Computed values

α-cristobalite SiO2(101) with 4.9 single silanols per nm², band of the bend of OH bonded to Si (the highest in wavenumber of 3 such; one mode per cell) at the reacting site after the step O-H* + Si(nPr)(OMe)3 → O-Si(nPr)(OMe)2* + MeOH, 1.6 nm² cell; r2SCAN+rVV10 (remark: not checked against measurements; the product may have lower forms); IR intensity per cell with the field normal to the surface: 7.4 km/mol
Si(001)-(2×1) slab with the remaining surface sites passivated by hydrogen, band of the Sb-H stretch of SbH2 bonded to Ge (2 modes per cell) at the reacting site after the step SbH3(g) → SbH2* + H* (at the two atoms of one dimer (bare Ge and bare Ge)), 2.4 nm² supercell; r2SCAN+rVV10 (remark: not checked against measurements; this method's intensities are noisy on Si and Ge, and weak ones by twofold or more; the product may have lower forms); IR intensity per cell with the field normal to the surface: 11 km/mol